Computed values

At the PBEsol level, AlGaZn3N4 (Cc) shows an enthalpy of formation of -0.4 eV per atom.
According to optB86b-vdW, a two-dimensional crystal of ordered WSe1.5Te0.5 (P2_1/m) (2 layers) has an E_vac − E_VBM of 4.6 eV.